Mg14NbBi intermetallic in P-6m2, neutral Mg vacancy (V(Mg)) (next to 1 Bi, 10 Mg and 1 Nb), 48-atom supercell, referenced to the pure elements by DFT-r2SCAN => E_form 0.94 eV
SrAg3Al2 intermetallic in Cmcm, neutral N interstitial (N(i)), 24-atom supercell, referenced to the pure elements by PET-MAD-S 1.6 (machine-learned potential) => E_form -0.49 eV